MoPd2 (space group Cmcm), (100) surface, 4.1 Å film by EAM (force field) -> E_surf 1.55 J m-2
yttrium scandium aluminum nitride YScAlN3 (space group No. 156), Zn_Al defect (site 1 of 2), 1 in every 8 substituted by r²SCAN+D3(BJ) (remark: doubtful: the moment doesn't fit the electron count, so bands are partly filled on this k-mesh) -> total spin magnetic moment of the cell 0.861 μB, maximum local spin moment 0.086 μB
yttrium nitride Y3N2 (space group No. 166), N_i^{0} defect, nitrogen-rich, 35 atoms/cell by r2SCAN meta-GGA -> ΔEf -3.39 eV
Mn-Co-Al compound Mn2CoAl (space group No. 216), Re_Co defect, 1 in every 8 substituted by r2SCAN meta-GGA (remark: doubtful) -> total spin magnetic moment of the cell 62 μB, maximum local spin moment 3.682 μB